DFT results

[HSE06] ZnBe4S5 (P3m1): magnetic moment = 0.0 μB/atom